formula; symmetry; case; method; ionization energy [eV]
As₂Mg; I4₁22, No. 98; (1 1 0) slab, terminated by half a layer of Mg, with 2 As beneath, from the bulk band edges; HSE06; 4.84